Simulation summary

ErSbTe3 (R3m, rhombohedral); hybrid DFT (HSE06) (remark: 4f levels left out); calculated minimum direct energy gap 1.07 eV